Computed values

Compound, System, Method, Remark, "Adsorption energy (F taken from gaseous HF minus ½ H2, negative if exothermic) [eV]"
atomic F adsorbate on the Pt(111) slab, "most favorable site, 2.1 F atoms nm⁻²", rev-vdW-DF2, this method missed its lab check on pure metals, 0.70